Crystal & Symmetry & System & Theory & Result \\
\hline
BaNiP2O7 & P-1 & at 300 K & r2SCAN+U & phonon frequency below which 50% of the heat is carried 50 1/cm; phonon frequency below which 90% of the heat is carried 176 1/cm \\
CuAlSeS & I2_12_12_1 & - & r2SCAN & static dielectric constant ε0 8.4 \\
CaAuSn & Imm2 & - & PBEsol + SOC & (1/ρ)(dρ/dT) at 300 K 0.35 % per K; resistivity ρ at T = 77 K 5.6 uOhm cm; lowest 8 nm nanowire resistivity among the three axes at 300 K 37 uOhm cm; current-weighted electron mean free path at 300 K 12 nm; Drude scattering time τ at 300 K 15 fs; electronic heat conductivity λe at 300 K by the Wiedemann–Franz–Lorenz law 27 W m-1 K-1 \\
orthorhombic Sb2Se3 & Pnma & holes & PBEsol on HSE06 bands + SOC & ħω_max 28 meV \\